Simulation summary

wurtzite GaN in No. 186, Ir$_{Ga}$ defect, charge +1, spin 1/2, about Cs symmetry, nucleus: Ga with 4 N at 1.94 to 1.99 Å, 3.25 Å from the atom with the most spin, mean of 2 alike by HSE => C$_{Q}$(⁶⁹Ga) 12.6 MHz, η 0.17, atomic spin population (Voronoi partitioning) 0.009 electrons, s-orbital spin population in the atom's PAW sphere 0.002 electrons, local p-channel spin population (PAW-sphere projection) 0.004 electrons, d-projected spin magnetization within the atom's PAW sphere 0.003 electrons